Computed values

r2SCAN+rVV10 run on amorphous InGaZnO4 with 6.9 OH per nm², band of the O-H stretch of hydrogen-bonded OH bonded to Ga and In (one mode per cell) at the reacting site after the step O-SiH2(NEt2)* + H2O → O-SiH2(OH)* + HNEt2 (earlier: SiH2(NEt2)2 binds at O-H and loses NEt2 as HNEt2), 1.2 nm² cell (remark: not checked against measurements; one small patch, and a learned potential made the glass; the product may have lower forms) finished: infrared intensity I_⊥ (per cell, field perpendicular to the surface plane) = 14 km/mol
PBEsol run on Si(100)-p(2×2) (clean, buckled dimers), band of the antisymmetric Si-C stretch of CH3 bonded to Si (mixed with the rock of CH3 bonded to Si; 2 modes per cell) at the reacting site after the step SiMe3(NMe2) → SiMe3* + NMe2*, 1.2 nm² surface cell (remark: not checked against measurements; the product may have lower forms) finished: infrared intensity I_⊥ (per cell, field perpendicular to the surface plane) = 0.0 km/mol
PBEsol run on α-cristobalite SiO2(101) surface with 4.9 single silanol groups per nm², band of the O-H stretch of hydrogen-bonded OH2 bonded to Mg (one mode per cell) at the reacting site before the step Mg-O-H* + HfCl4 → Mg-O-HfCl3* + HCl (earlier: MgCp2 binds at O-H and loses Cp as CpH, then H2O replaces the grafted group's Cp with OH, releasing CpH), 1.6 nm² surface cell (remark: not checked against measurements; other bonds also changed, which the equation doesn't show) finished: infrared intensity I_⊥ (per cell, field perpendicular to the surface plane) = 290 km/mol
r2SCAN+rVV10 run on NH2/NH-terminated amorphous Si3N4 (4.3 NH2/nm², 4.3 NH/nm²), band of the symmetric N-H stretch of hydrogen-bonded NH2 bonded to Si (mixed with the antisymmetric N-H stretch of weakly hydrogen-bonded NH2 bonded to Si; one mode per cell) at the reacting site before the step N-H* + SiMe3(NMe2) → N-SiMe3* + HNMe2, 1.2 nm² surface cell (remark: not checked against measurements; one small patch, and a learned potential made the glass) finished: infrared intensity I_⊥ (per cell, field perpendicular to the surface plane) = 0.2 km/mol